First-principles data

Within DFT-r2SCAN, Ge1 Ru2 Zn1 (space group P4/mmm, no. 123) is found to have a calculated electronic band gap of 0.0 eV.

Fe1 Li2 O8 P2 (space group P1̄, no. 2) was studied in r2SCAN+U, where its calculated electronic band gap equals 1.5 eV.

Within DFT-r2SCAN, PrNi5 (space group P6/mmm) (remark: 4f levels left out) is found to have a calculated electronic band gap of 0.0 eV. Measurements on it find a band gap of 0 eV (hexagonal, a metal, no gap).

PdRhO4 (space group P21/c) was studied in DFT-HSE06, where its calculated electronic band gap equals 0.6 eV.

Within r2SCAN+U, RbTl2UI6 (space group R3) is found to have a calculated electronic band gap of 2.4 eV.

Within DFT-HSE06, Er1 O8 P2 Tb1 (space group I4̄m2, no. 119) (remark: 4f levels left out) is found to have a calculated electronic band gap of 8.0 eV.

Within DFT-HSE06, Ga1 Li1 Pd1 Zr1 (space group F4̄3m, no. 216) is found to have a calculated electronic band gap of 1.1 eV.

Within r2SCAN+rVV10, Br8 Ca3 Eu1 (space group R3̄m, no. 166) is found to have a calculated electronic band gap of 1.0 eV.

C12H14O3 (space group P-1) was studied in DFT-HSE06, where its calculated electronic band gap equals 5.2 eV.

Ge1 La4 P2 Se1 (space group P2/m, no. 10) was studied in DFT-HSE06, where its calculated electronic band gap equals 0.0 eV.

Cl6 Co1 Cr1 Cs1 (space group C2, no. 5) was studied in r2SCAN+U+rVV10, where its calculated electronic band gap equals 2.8 eV.

As1 N1 Ni1 Sr2 (space group P4/mmm, no. 123) was studied in DFT-HSE06, where its calculated electronic band gap equals 0.0 eV.